With LAK on r²SCAN geometries, we obtain for an O atom (neighbours Ga at 1.90 Å (which has 3 O), Ga at 1.91 Å (4 O), Ga at 1.93 Å (4 O); 2.35 Å from the defect) at an O vacancy (charge +1; the missing O was bonded to 1 In, 1 Ga and 1 Zn; nearest metals Ga at 1.7 Å, Zn at 1.9 Å, In at 2.3 Å, Ga at 2.8 Å and Ga at 3.3 Å) in amorphous InGaZnO4 of low density (5.53 g/cm³) (remark: not checked against measurements; a learned potential made the glass; this form is never the stable one in HSE06) an isotropic ¹⁷O hyperfine coupling of -57.8 MHz, a principal ¹⁷O hyperfine value (smallest in size) of -45.6 MHz, a principal ¹⁷O hyperfine value (middle in size) of -46.1 MHz and a principal ¹⁷O hyperfine value (largest in size) of -81.8 MHz.